v2-sregTM predicts that the (101) surface of Sc2Ge (P4/nmm) (10.6 Å film) has a work function φ of 2.69 eV.
HSE06 gives the (110) surface of Y4HfN5 (I4/m) (21.3 Å film) a work function φ of 1.81 eV.
LDA predicts that the (0001) surface of ScPd3Au3 (R-3) (9.3 Å film) has a work function φ of 5.08 eV.
r2SCAN gives Ca₂Cu₃Zn(101̄0) surface (P6₃/mmc) (d_slab = 13.8 Å) a work function φ of 2.54 eV.
r2SCAN gives PdCuAl₂(1 1 0) surface (Fm3̄m) (d_slab = 6.4 Å) (remark: doubtful) a work function φ of 4.76 eV.
MS2 predicts that CrFeSi(1 1 0) surface (F4̄3m) (d_slab = 13.1 Å) has a work function φ of 4.61 eV.
LDA predicts that the (10-10) surface of Ti6ZnAs2 (P-62m) (17.8 Å film) has a work function φ of 4.02 eV.
PBEsol gives a thin (101̄0)-oriented layer of Ca₂RhZn₃ (slab thickness of about 9 Å, indexed in the ordered cell, Ca atoms nearest the surface replaced with Ba) a work function φ of 1.97 eV.
HSE12s gives the (100) surface of CaPt2GaSi (P4/nmm) (4.1 Å film) a work function φ of 3.75 eV.
r2SCAN predicts that YbNi₄P₂(0 0 1) surface (P4₂/mnm) (d_slab = 8.8 Å) has a work function φ of 4.09 eV.
r2SCAN predicts that the (110) surface of Co3Cu (P4/mmm) (3.5 Å film) has a work function φ of 4.56 eV.
HSE06 predicts that CaBi(1 1 0) surface (P4/mmm) (d_slab = 10.5 Å) has a work function φ of 3.42 eV.
vdW-DF2 gives Ni₂CuAl₄(112̄0) surface (R3m) (d_slab = 6.9 Å) a work function φ of 4.51 eV.
r2SCAN gives Sc₄Ag₂ZnGa(112̄0) surface (R3̄m) (d_slab = 9.5 Å) a work function φ of 3.82 eV.
PBEsol predicts that Ru₂PtAl₃(1 0 1) surface (P4/mmm) (d_slab = 5.7 Å) has a work function φ of 4.07 eV.
BEEF-vdW predicts that Hf₃NbCN₂(1 0 0) surface (I4mm) (d_slab = 11.2 Å) has a work function φ of 3.35 eV.
LDA gives W₂TiSiC₄(112̄0) surface (P3m1) (d_slab = 6.4 Å) (remark: doubtful: the cells may differ in a second way, such as a distortion that only some of them made, so their differences needn't come from the stated change) a work function φ of 4.71 eV.
optPBE-vdW gives Ca₂BiS(112̄0) surface (R3̄m) (d_slab = 4.0 Å) a work function φ of 3.25 eV.
HSE06 gives a thin (010)-oriented layer of Nb₃WMo₂ (approximately 8 Å in thickness, {100}-oriented with respect to the parent tetragonal axes) a work function φ of 3.76 eV.
r2SCAN predicts that SrPtGe₃(1 0 0) surface (I4mm) (d_slab = 4.5 Å) has a work function φ of 4.06 eV.
HSE06 gives Hf₂Co₃Ge(101̄0) surface (P6₃/mmc) (d_slab = 8.6 Å) a work function φ of 3.99 eV.
PBEsol gives a thin (100)-oriented layer of SrInN (film thickness ~10 Å, plane indexed on the ordered lattice) a work function φ of 3.05 eV.
HISS gives BaIrNiCu(112̄0) surface (R3m) (d_slab = 4.2 Å) (remark: doubtful) a work function φ of 3.57 eV.
r²SCAN+SOC gives Hf₂TiN(0 1 0) surface (Immm) (d_slab = 8.1 Å) a work function φ of 3.38 eV.